DFT results

MnAl2O4 spinel [Fd-3m], temperature: 100 | r2SCAN+U | four-phonon contribution to the total scattering rate of heat-carrying phonons at 100 K (BTE, r2SCAN+U) 0.40 % | MFP above which phonons contribute half of κL at 100 K from the Boltzmann transport equation with r²SCAN+U 1077.1 nm